DFT results

Within DFT (r2SCAN), YRu₂SiP (I4mm) is found to have a permittivity at 633 nm (ε1) of 5.6 and a permittivity at 633 nm (ε2) of 12. Hf₂SbTe₂ (R3̄m) was studied in r2SCAN+rVV10, where its permittivity at 633 nm (ε1) equals 8.3 and its permittivity at 633 nm (ε2) equals 6.6.